InSe(0001) (P6₃/mmc) covered by LaPd₃(111) / r²SCAN+rVV10 with HSE06 band edges (remark: this method failed a lab check: a barrier's change between two metals on one substrate) / n-type Schottky barrier height 0.285 eV / p-type Schottky barrier height 0.836 eV
CdCN₂(011̄2)/InP(110) / r²SCAN+rVV10 / work of interfacial separation 0.562 J/m2 / minimum interfacial distance 1.78 angstrom / interface dipole -0.587 eV
Fm-3m CaO(100) on F-43m YPtSb(110), fit 2 / r²SCAN+rVV10 / work of interfacial separation 0.958 J/m2 / minimum interfacial distance 2.27 angstrom / interface dipole -2.12 eV
Li(100)/SmRh(100), lattice match 4 / r²SCAN+rVV10 / work of interfacial separation 2.59 J/m2 / minimum interfacial distance 2.71 angstrom / contact potential difference Φ(Li) − Φ(SmRh) -1.12 eV